Computed values

MgPd15In4 (P4/mmm)
functional: DFT-r2SCAN
product of resistivity and electron mean free path along the least favourable axis: 17.0 ×10⁻¹⁶ Ω m²

orthorhombic TlYZnS₃ (#63)
functional: DFT-HSE06
calculated smallest direct gap: 3.28 eV
calculated E_g^SOC: 2.93 eV
calculated minimum vertical band gap in the presence of SOC: 3.18 eV